We ran HSE06+D3 on PbBrI (R$\bar{3}$m) (biaxially strained by +2% in the (0001) plane, cell otherwise fixed) and found that its mean distance to the nearest neighbour is 3.165 Å, its shortest distance from I to its first shell of neighbours is 3.247 Å and its longest distance from I to its first shell of neighbours is 3.247 Å.
When PdPtSi$_2$ (Pmc2$_1$) (in the unit cell of CoPtSi$_2$) is calculated with DFT-r2SCAN, the mean distance to the nearest neighbour is 2.365 Å and the mean distance from the Pd site to its 10 nearest neighbours is 2.557 Å.
We ran DFT-r2SCAN on Cd3Mn3Se4Te2 (P3m1) (on the lattice of Mg3Mn3Se4Te2) and found that its mean distance to the nearest neighbour is 2.577 Å and its mean distance from the Cd site to its 4 nearest neighbours is 2.660 Å.
We ran DFT-r2SCAN on BaBiO$_2$Br (I4mm) (in the unit cell of BaBiO$_2$I) and found that its mean distance to the nearest neighbour is 2.574 Å and its mean distance from the Br site to its 20 nearest neighbours is 4.005 Å.
When Ti$_2$IrSi$_5$ (C222) (in the unit cell of Ti$_2$IrAl$_5$) is calculated with DFT-r2SCAN, the mean distance to the nearest neighbour is 2.667 Å and the mean distance from the Si site to its 12 nearest neighbours is 2.790 Å.
When Ra$_2$LuBiO$_6$ (C2/m) (in the unit cell of Ra$_2$LaBiO$_6$) is calculated with DFT-PBEsol, the mean distance to the nearest neighbour is 2.365 Å and the mean distance from the Lu site to its 6 nearest neighbours is 2.250 Å.
We ran DFT-r2SCAN on Mn$_2$CoAl (F$\bar{4}$3m) (under +3% shear between [110] and [001]) and found that its mean distance to the nearest neighbour is 2.513 Å, its shortest distance from Co to its first shell of neighbours is 2.506 Å and its longest distance from Co to its first shell of neighbours is 2.611 Å.
When Ta2HfC3 (Immm) (on the lattice of Ta2TiC3) is calculated with DFT-r2SCAN, the mean distance to the nearest neighbour is 2.202 Å and the mean distance from the Hf site to its 6 nearest neighbours is 2.225 Å.
We ran DFT-r2SCAN on TiV$_6$Ga (Amm2) (in the unit cell of TiNb$_6$Ga) and found that its mean distance to the nearest neighbour is 2.726 Å and its mean distance from the V site to its 14 nearest neighbours is 3.010 Å.
When Bi$_2$O$_2$Se (bismuth oxyselenide) (I4/mmm) (+1% uniaxial deformation along [100], cell otherwise fixed) is calculated with DFT-r2SCAN, the mean distance to the nearest neighbour is 2.517 Å, the shortest distance from O to its first shell of neighbours is 2.318 Å and the longest distance from O to its first shell of neighbours is 2.328 Å.
We ran DFT-r2SCAN on CaLuGaSi (Amm2) (in the unit cell of CaLaGaSi) and found that its mean distance to the nearest neighbour is 2.867 Å and its mean distance from the Lu site to its 7 nearest neighbours is 3.165 Å.
We ran DFT-r2SCAN on Ti3Co2Ag3 (P-62m) (on the lattice of Ti3Co2Cu3) and found that its mean distance to the nearest neighbour is 2.481 Å and its mean distance from the Ag site to its 12 nearest neighbours is 2.717 Å.
We ran DFT-r2SCAN on RbLaO$_2$ (R3m) (in the unit cell of CsLaO$_2$) and found that its mean distance to the nearest neighbour is 2.616 Å and its mean distance from the Rb site to its 6 nearest neighbours is 3.138 Å.
When AuGa (P21/m) (on the lattice of AuSn) is calculated with DFT-PBEsol (remark: doubtful), the mean distance to the nearest neighbour is 2.716 Å.
We ran r²SCAN+D3(BJ) on HfTi$_2$Te$_6$ (P$\bar{3}$1m) (biaxially strained by -3% in the (0001) plane, cell otherwise fixed) and found that its mean distance to the nearest neighbour is 2.764 Å, its shortest distance from Hf to its first shell of neighbours is 2.820 Å and its longest distance from Hf to its first shell of neighbours is 2.820 Å.
When 4H-tin disulfide (under +1.5% shear between [1$\bar{1}$00] and [11$\bar{2}$0]) is calculated with HSE06+D3, the mean distance to the nearest neighbour is 2.546 Å, the shortest distance from S to its first shell of neighbours is 2.546 Å and the longest distance from S to its first shell of neighbours is 2.568 Å.